First-principles data

DFT (PBEsol) gives TaTi3Si2Ge2 (Pmmm) a computed energy gap of 0.0 eV.

hybrid DFT (HSE06) gives Ca1 I4 Sr1 (Cmmm) a computed energy gap of 4.5 eV.